[SCAN] GaAl4PAs4 in Imm2, orthorhombic, lattice parameters set to InAl4PAs4 values: calculated Eg (direct) = 1.672 eV